Calculations on monoclinic Pa2Br5 [P2_1/m, #11] with r²SCAN+rVV10 yield an energy of formation of -1.49 eV per atom.

With r²SCAN+rVV10, we obtain for SrInAs [P3m1] an energy of formation of -0.86 eV per atom.

Calculations on Sr2AgIn3Ga4 [P-4m2] with DFT (r2SCAN) yield an energy of formation of -0.40 eV per atom.

With r²SCAN+rVV10, we obtain for monoclinic C6H12O [Pc, #7] an energy of formation of -0.27 eV per atom.